First-principles data

With r2SCAN, we obtain for neutral Nb$_{\mathrm{Zr}}$ in ZrTi$_3$NbN$_5$ [#160] (40 atoms per supercell) a mean outward shift of the defect site's first shell of neighbours of -0.009 Å.